Calculated properties

We ran r²SCAN on CaAg2SiF8 (P2/m) and found that its average atomic basin volume of silver from Bader analysis is 20.3 Å^3, its average atomic basin volume of calcium from Bader analysis is 12.6 Å^3, its average atomic basin volume of silicon from Bader analysis is 2.3 Å^3 and its average atomic basin volume of fluorine from Bader analysis is 14.0 Å^3.
We ran r2SCAN + spin-orbit coupling on AsPS4 (P-1) and found that its valence-band spin splitting is 0.00 meV, its spin-splitting parameter α of the valence band is 0.00 eV Å, its conduction-band spin splitting is 0.00 meV and its linear spin-splitting coefficient of the conduction band is 0.00 eV Å.
We ran r²SCAN on Cs4BaCa3F12 (Im-3m) and found that its average atomic basin volume of cesium from Bader analysis is 35.0 Å^3, its average atomic basin volume of barium from Bader analysis is 22.6 Å^3, its average atomic basin volume of calcium from Bader analysis is 11.7 Å^3 and its average atomic basin volume of fluorine from Bader analysis is 17.1 Å^3.
We ran r²SCAN on Y2HfAlN (P4/mmm) and found that its average atomic basin volume of yttrium from Bader analysis is 16.2 Å^3, its average atomic basin volume of hafnium from Bader analysis is 21.2 Å^3, its average atomic basin volume of aluminum from Bader analysis is 32.6 Å^3 and its average atomic basin volume of nitrogen from Bader analysis is 13.9 Å^3.